Computed values

With DFT (r2SCAN), we obtain for LaMg$_{3}$Ag$_{4}$ [R$\bar{3}$m] a width of the photon-energy range with hyperbolic dispersion of 0.00 eV and a mean interband ε″ (800–2500 nm) of 45. Calculations on Sc$_{5}$NbN$_{6}$ [C2/m] with DFT (r2SCAN) yield a width of the photon-energy range with hyperbolic dispersion of 0.00 eV and a mean interband ε″ (800–2500 nm) of 3.3. With DFT (r2SCAN), we obtain for Tm$_{2}$Au$_{2}$In [P4/mbm] a width of the photon-energy range with hyperbolic dispersion of 0.00 eV and a mean interband ε″ (800–2500 nm) of 40. With DFT (r2SCAN), we obtain for Fe6CoRu [R-3m] a width of the photon-energy range with hyperbolic dispersion of 0.00 eV and a mean interband ε″ (800–2500 nm) of 59. Calculations on Pt$_{3}$Bi$_{4}$ [C2/m] with DFT (r2SCAN) yield a width of the photon-energy range with hyperbolic dispersion of 0.00 eV and a mean interband ε″ (800–2500 nm) of 55. With DFT (r2SCAN), we obtain for Hf$_{5}$ZrN$_{5}$ [C2/m] a width of the photon-energy range with hyperbolic dispersion of 0.00 eV and a mean interband ε″ (800–2500 nm) of 45. Calculations on SrNi12Si6 [R-3m] with DFT (r2SCAN) yield a width of the photon-energy range with hyperbolic dispersion of 0.00 eV and a mean interband ε″ (800–2500 nm) of 36. Calculations on Ba$_{3}$Pt$_{4}$In$_{2}$Ga$_{2}$ [P$\bar{3}$m1] with DFT (r2SCAN) yield a width of the photon-energy range with hyperbolic dispersion of 0.00 eV and a mean interband ε″ (800–2500 nm) of 31. Calculations on BaCa$_{3}$Al$_{8}$ [R3m] with DFT (r2SCAN) yield a width of the photon-energy range with hyperbolic dispersion of 0.00 eV and a mean interband ε″ (800–2500 nm) of 38. Calculations on Mg$_{2}$Zn [P$\bar{6}$2m] with DFT (r2SCAN) yield a width of the photon-energy range with hyperbolic dispersion of 0.00 eV and a mean interband ε″ (800–2500 nm) of 77. With DFT (r2SCAN), we obtain for MgCuAl [Cmcm] a width of the photon-energy range with hyperbolic dispersion of 0.00 eV and a mean interband ε″ (800–2500 nm) of 37. With DFT (r2SCAN), we obtain for Ni$_{2}$RuPd [P4/mmm] a width of the photon-energy range with hyperbolic dispersion of 0.00 eV and a mean interband ε″ (800–2500 nm) of 96.